Computed values

amorphous Si15Sb9Te76 (at.%)
functional: r2SCAN with HSE06's shift
remark: a learned potential made the glass; this method failed a lab check: Tauc gap, between like materials
calculated Tauc gap: 0.813 eV

amorphous (TiO2)0.54(SrO)0.22(ZrO2)0.15(HfO2)0.09
functional: r2SCAN with HSE06's shift
remark: a learned potential made the glass
calculated Tauc gap: 4.377 eV
refractive index at 633 nm: 2.152

amorphous As42S58
functional: r2SCAN with HSE06's shift
remark: a learned potential made the glass; this method failed a lab check: Tauc gap, between like materials
calculated Tauc gap: 2.102 eV

amorphous Ge24Se60S16 (at.%)
functional: r2SCAN with HSE06's shift
remark: a learned potential made the glass; this method failed a lab check: Tauc gap, between like materials
calculated Tauc gap: 1.961 eV

amorphous Si0.53Ca0.47O0.813N0.478
functional: r2SCAN with HSE06's shift
remark: a learned potential made the glass
calculated Tauc gap: 4.919 eV
refractive index at 633 nm: 1.813

amorphous Bi63Te37 oxide
functional: r2SCAN with HSE06's shift
remark: a learned potential made the glass
calculated Tauc gap: 3.381 eV
refractive index at 633 nm: 2.267

amorphous (Ta2O5)0.46(HfO2)0.54
functional: r2SCAN with HSE06's shift
remark: a learned potential made the glass
calculated Tauc gap: 4.772 eV
refractive index at 633 nm: 2.086

amorphous Ge24Si26Te26Se24 (at.%)
functional: r2SCAN with HSE06's shift
remark: a learned potential made the glass; this method failed a lab check: Tauc gap, between like materials
calculated Tauc gap: 1.086 eV

amorphous Sb59Si8Te28Se5
functional: r2SCAN with HSE06's shift
remark: a learned potential made the glass; this method failed a lab check: Tauc gap, between like materials
calculated Tauc gap: 0.390 eV

amorphous P10Se77S13 (at.%)
functional: r2SCAN with HSE06's shift
remark: a learned potential made the glass; this method failed a lab check: Tauc gap, between like materials
calculated Tauc gap: 1.623 eV

amorphous Ge15Sb8Te77 (at.%)
functional: r2SCAN with HSE06's shift
remark: a learned potential made the glass; this method failed a lab check: Tauc gap, between like materials
calculated Tauc gap: 0.457 eV

amorphous Si18Te15Se39S28 (at.%)
functional: r2SCAN with HSE06's shift
remark: a learned potential made the glass; this method failed a lab check: Tauc gap, between like materials
calculated Tauc gap: 1.251 eV

amorphous Zr70Pb30 oxide
functional: r2SCAN with HSE06's shift
remark: a learned potential made the glass
calculated Tauc gap: 3.659 eV
refractive index at 633 nm: 2.264

amorphous Sn80Zr20 oxide
functional: r2SCAN with HSE06's shift
remark: a learned potential made the glass
calculated Tauc gap: 2.873 eV
refractive index at 633 nm: 2.080

amorphous Se60Ge30Sb10
functional: r2SCAN with HSE06's shift
remark: a learned potential made the glass; this method failed a lab check: Tauc gap, between like materials
calculated Tauc gap: 1.344 eV

amorphous Ge30Ga9Te31Se30
functional: r2SCAN with HSE06's shift
remark: a learned potential made the glass; this method failed a lab check: Tauc gap, between like materials
calculated Tauc gap: 0.765 eV